Calculated properties

compound & space group & system & method & remark & result \\
\hline
Al3Hf & I4/mmm & free-standing 0.44 nm diameter [001] nanowire, D022 structure, 8 atoms per repeat, as Al6Hf2 & PBEsol on rescaled r2SCAN geometries & partly reconstructed from the ideal cut & largest atomic magnetic moment 0.14 μB; lowest atomic magnetic moment (negative if opposed to the largest) 0.00 μB; net sum of the atomic magnetic moments (per 8-atom cell) 0.38 μB \\
a-SiO2 (1 OH per 6 Si, Si36O75H6 supercell) & - & reaction Si-O + CH3OH → Si-OCH3 + H-O of one molecule with one Si-O bond, minimum over the sampled bonds of this type & PBE0-D3(BJ) on r2SCAN+rVV10 geometries & the same calculation in r2SCAN+rVV10 missed its lab check on reaction energies; the glass is a bond-switching model & reaction energy (from the free gas and the empty glass, negative if favourable) -0.62 eV \\
4H-SiC & P63mc & Mg on Si's site next to S on C's site, 4H polytype, charge +1, spin 1/2, on the quasi-cubic site of C and the quasi-cubic site of Si, about C1 symmetry, nucleus: Si with 4 C at 1.87 to 1.91 Å, 1.87 Å from the atom with the most spin & DD-PBE0 on HSE06 geometries & - & net spin on the atom (in its Voronoi cell) 0.005 electrons \\
amorphous mixed oxide of indium, gallium and zinc in the atomic proportions 2:1:1 & - & metal with a share of the trapped electrons at interstitial H (charge -1; with two electrons trapped on metals) & r²SCAN & such values missed their lab check, which had only other elements; a learned potential made the glass; most sites may ionize in a larger cell; some sites aren't minima in HSE06; most sites include a lasting rearrangement of the glass; most sites are probably less stable than at charge +1 & size of the quadrupole coupling C_Q of ¹¹⁵In (mean over 45 sites where that is In) 266 MHz; size of the quadrupole coupling C_Q of ¹¹⁵In (lowest of 45 sites where that is In) 114 MHz; size of the quadrupole coupling C_Q of ¹¹⁵In (highest of 45 sites where that is In) 519 MHz; scatter (1σ) of the size of the quadrupole coupling C_Q of ¹¹⁵In (over 45 sites where that is In) 91 MHz; size of the quadrupole coupling C_Q of ¹¹⁵In (mean over the 10 sites where it's bonded to 3 O) 329 MHz; size of the quadrupole coupling C_Q of ¹¹⁵In (mean over the 24 sites where it's bonded to 4 O) 253 MHz \\
polar orthorhombic hafnium(IV) oxide & No. 29 & C on the O site neighboring Mg on the Hf site (C_O–Mg_Hf), charge +1, spin 1/2, on the O site with 3 Hf at a mean 2.10 Å, about C1 symmetry, nucleus: Hf with 6 O at 2.10 to 2.26 Å and 1 C at 2.26 Å, 2.26 Å from the atom with the most spin & DD-PBE0 on HSE06 geometries & the electron may be partly the host's own; the isotropic part lacks core polarization & isotropic ¹⁷⁷Hf hyperfine coupling a -8.16 MHz; axial ¹⁷⁷Hf hyperfine coupling b (A∥ = a + 2b) 4.66 MHz \\
diamond-cubic Ge & Fd-3m & Hg on Ge's site, at the measured lattice, charge 0, spin 1, about C3v symmetry, nucleus: Ge with 3 Ge at 2.42 to 2.44 Å and 1 Hg at 2.57 Å, 2.57 Å from the atom with the most spin, mean of 3 alike & DD-PBE0 on HSE06 geometries & the ground state is unsure; probably depends on the cell's size; sensitive to the k-mesh; the isotropic part lacks core polarization & isotropic ⁷³Ge hyperfine coupling a -8.96 MHz; axial ⁷³Ge hyperfine coupling b (A∥ = a + 2b) -3.86 MHz \\
wurtzite aluminium nitride & - & Mo on the Al site (Mo_Al), charge 0, spin 1/2, about Cs symmetry, nucleus: Al with 4 N at 1.87 to 1.91 Å, 3.3 Å from the atom with the most spin, mean of 2 alike & r2SCAN on HSE06 geometries & the ground state is unsure; the isotropic part lacks core polarization & isotropic ²⁷Al hyperfine coupling a 6.38 MHz; axial ²⁷Al hyperfine coupling b (A∥ = a + 2b) 0.92 MHz \\
nitrided SiO2 on Si0.75Ge0.25(110) strained to the Si lattice constant & - & O atom (bonded to 2 Si at 1.62 Å with an angle of 128°; 3.1 Å from the defect's centre; 2.1 Å into the amorphous SiO2 from the interface) at an N dangling bond (backed by two Si) with O in place of the N (charge 0; 0.1 Å into the amorphous SiO2 from the interface) in a stack & PBEsol ΔSCF on HSE06 geometries & atoms' shifts narrowly missed their lab check; one small model of the interface & core-level O 1s binding-energy shift (relative to the mean line inside the amorphous SiO2 without the defect) -0.34 eV; initial-state part of the O 1s shift (relative to the mean line inside the amorphous SiO2 without the defect) -0.09 eV; final-state (screening) part of the O 1s shift (relative to the mean line inside the amorphous SiO2 without the defect) -0.25 eV \\
Si-site vacancy close to the SiO2/Si0.5Ge0.5(001) interface with relaxed Si0.5Ge0.5 & - & 0.8 Å into the Si0.5Ge0.5 from interface 2, at a site bonded to 1 Ge + 2 O + 1 Si & r²SCAN & one site in one model; the defect moves or rebonds away from this site; the same calculation in HSE06 missed its lab check & effective correlation energy U (charge -1) 0.42 eV \\
the reaction CH3NC(CH3)NCH2* → CH3NC(CH3)N* + CH2* on Ni/Si-terminated NiSi(010) (axes b < a < c) & - & - & rev-vdW-DF2 & - & C-N distance in the transition state (breaking bond) 2.40 Å; magnitude of the transition state's imaginary frequency (rigid slab) 204 cm-1; net Bader charge on the adsorbate in the transition state -2.05 e; zero-point correction to the forward barrier -0.13 eV \\
tetragonal iridium(IV) oxide (IrO2) & No. 136 & Si impurity, chemical potentials bounded by the elemental phases or spontaneous vacancy formation, competing compounds not considered & PBEsol on r2SCAN geometries & not checked against measurements & equilibrium activation energy of diffusion as an interstitial, from its most stable site (Ir-rich) 6.65 eV; equilibrium activation energy of diffusion as an interstitial, from its most stable site (O-rich) 9.30 eV \\
subsurface Cl interstitial at the Si-terminated NbSi2(10-12) surface & - & Cl: 1.0 at./nm², strongest-binding site ≤ 2.15 Å deep & rev-vdW-DF2 & a host atom moved far off its site; metastable, as a structure with a displaced host atom lies over 1 eV lower & height of Cl above the clean surface's top atoms -2.13 Å; distance from Cl to the nearest Nb 2.30 Å; distance from Cl to the nearest Si 2.33 Å; Bader charge of Cl -0.89 e \\
AlN constrained to the flat-layered hexagonal structure with Y (25% of total cations) segregated to every second cation layer along [0001] & - & Al36Y12N48 supercell, zero stress & HSE06 on r2SCAN+rVV10 geometries & not checked against measurements & highest filled level relative to the wurtzite phase's (aligned at the anions) 0.48 eV; lowest empty level relative to the wurtzite phase's (aligned at the anions) -0.45 eV \\
amorphous mixed oxide of indium, gallium and zinc in the atomic proportions 1:4:1 & - & Ga atom (neighbours O at 1.90, 1.95, 1.95 and 2.04 Å; H at 1.70 Å; nearest metal Zn at 2.84 Å; 1.7 Å from the defect) at an O vacancy holding one H (charge +1; as H on metal; the missing O was bonded to 1 In, 1 Ga and 1 Zn; nearest metals Ga at 2.1 Å, Zn at 2.1 Å, In at 2.7 Å, Ga at 2.7 Å and Zn at 3.1 Å) & HSE06 on r2SCAN geometries & such values missed their lab check; a learned potential made the glass & quadrupole coupling C_Q of ⁷¹Ga 13.0 MHz; field-gradient asymmetry η 0.86 \\
amorphous In-Zn oxide (In:Zn = 2:1) & - & O atom (bonded to 3 In; 2.77 Å from the defect) at an O vacancy (charge +2; the missing O was bonded to 2 In and 1 Zn; nearest metals In at 2.4 Å, Zn at 2.6 Å, In at 2.8 Å, In at 3.0 Å and In at 3.1 Å) & r²SCAN & such values missed their lab check; a learned potential made the glass & quadrupole coupling C_Q of ¹⁷O 3.06 MHz; field-gradient asymmetry η 0.23 \\
Ga vacancy near the interface of a HfO2 layer on a GaN(0001) substrate & - & interface 2: N-polar GaN(000-1) against HfO2, site 1.6 Å into GaN with 4 N neighbours & HSE & one site in one model; includes a wider rearrangement of the stack; not converged with the cell's size; this method missed its lab check & vertical level above valence band of GaN (charge 0 to -1) 3.61 eV; relaxation energy after the vertical transition (charge 0 to -1) 1.25 eV; vertical level above valence band of GaN (charge -1 to 0) 1.00 eV; relaxation energy after the vertical transition (charge -1 to 0) 1.36 eV; mass-weighted displacement ΔQ between the charge states (0/-1) 6.8 amu^½ Å \\
non-crystalline In-Zn oxide of metal composition In:Zn = 1:1 & - & O atom (bonded to 3 In and 1 Zn; 3.19 Å from the defect) at interstitial H (charge +1; as a hydroxyl; nearest metals In at 2.4 Å, Zn at 2.4 Å, In at 2.7 Å, Zn at 2.7 Å and In at 2.7 Å) & r²SCAN & such values missed their lab check; a learned potential made the glass & quadrupole coupling C_Q of ¹⁷O -2.94 MHz; field-gradient asymmetry η 0.87 \\
ZB gallium monoarsenide & - & Na on the Ga site (Na_Ga), most stable configuration of each charge state & HSE & - & transition level above valence band (-1/-2) 0.51 eV; pressure coefficient of the transition level's height above the valence band (-1/-2) 8 meV/GPa; pressure coefficient of the transition level's depth below the conduction band (-1/-2) 109 meV/GPa \\
Si(111) surface with each topmost Si atom bonded to one H atom & - & etch step (*Si)2SiI2 → the surface without it + SiI2(g) (SiI2 leaving; once the site has reacted with 1 HI), lateral cell size: 1.15 nm² & r2SCAN+rVV10 & this method missed its lab check on barriers; the product is barely a minimum; the saddle may be that of another motion & reverse barrier (from the adsorbed products) 0.01 eV \\
Pt(111) surface, no adsorbates or surface termination groups & - & reaction OMe* → H2C=O* + H* (ligand's decomposition on a metal; following MeOH → OMe* + H), 1.07 nm² simulation cell & r2SCAN+rVV10 & its electronic state is in doubt & C-H distance at the transition state (a bond that the reaction breaks) 1.54 Å; lower bound on the transition state's imaginary frequency 600 cm-1 \\
cubic aluminium arsenide (AlAs) & No. 216 & uniaxial strain εzz, z ⊥ (100), εxx = εyy = εxy = 0 & RPBE & - & true tensile stress (at 18% tensile strain) 14.6 GPa; true tensile stress (at 21% tensile strain) 16.3 GPa; true tensile stress (at 24% tensile strain) 17.6 GPa; true tensile stress (at 27% tensile strain) 18.7 GPa; true tensile stress (at 30% tensile strain) 19.5 GPa; true tensile stress (at 33% tensile strain) 20.0 GPa \\
clean (100)-oriented MgO surface & - & F atom (bonded to B) of intact adsorbed BF3, adsorbate coverage of 0.71 per nm² & PBEsol ΔSCF on r2SCAN+rVV10 geometries & not checked against measurements & core-level F 1s binding-energy shift (relative to F bonded to B in gaseous BF3) -3.97 eV \\
Mo(110) with one threefold-site O atom per two top-layer Mo atoms (2×1 periodicity) & - & intact adsorbed WCl5, adsorbate coverage of 0.89 per nm² & r2SCAN on r2SCAN+rVV10 geometries & partly dissociated, with a bond stretched by over 18%; at best metastable, as a reacted form is lower & work function with the adsorbate 5.68 eV \\
alpha-quartz silicon(IV) oxide & No. 154 & S on the O site neighboring the O vacancy (S_O–V_O), most stable configuration of each charge state & r²SCAN & not checked against measurements & relaxation volume (charge 0) 10.9 Å³; slope of the formation energy with tensile biaxial strain in the (001) plane (charge 0) -48 meV/%; slope of the formation energy with tensile strain under uniaxial stress along [100] (charge 0, minimum over orientations) -59 meV/%; slope of the formation energy with tensile strain under uniaxial stress along [100] (charge 0, maximum over orientations) 18 meV/% \\